HSE06 run on YLuPt2In4 (Amm2) finished: computed electronic band gap = 0.00 eV
PBEsol run on La2Rh2PdSn3 (Amm2), +2% biaxial strain in the (001) plane finished: computed electronic band gap = 0.00 eV
LDA run on Mg2Zn3S2Te3 (R3m) finished: computed lowest direct band-gap energy E_dir = 0.686 eV
PBEsol run on ZrSe2 (zirconium diselenide) (P4/nmm) finished: electronic density of states near the Fermi level (within about 0.2 eV) = 0.125 states/eV per atom
PET-MAD-S 1.6+D3(BJ) (machine-learned potential) run on MgCd3SeTe3 (R3m) finished: formation enthalpy = -0.74 eV atom⁻¹
PBEsol run on La3Cd2Sn2 (Immm) finished: electronic density of states near the Fermi level (within about 0.2 eV) = 1.017 states/eV per atom
r2SCAN run on TaWMo3 (Cm), -1.2% biaxial strain in the (001) plane finished: longest center-to-vertex distance in the Ta coordination polyhedron = 2.804 Å, out-of-plane strain normal to (001) = 1.355 %
SCAN+rVV10 run on Bi2O2Te (I4/mmm) finished: V/N = 20.1 Å3/atom